DFT results

cadmium copper oxide (CdCu$_{2}$O$_{3}$) [P3m1]
functional: GGA-PBEsol
a: 3.269 Å
unit-cell edge length c: 16.29 Å
density: 6.334 g/cc
average nearest-neighbor distance: 1.987 Å
shortest O–neighbor distance in the first coordination shell: 1.908 Å
first-shell O bond distance (max.): 2.191 Å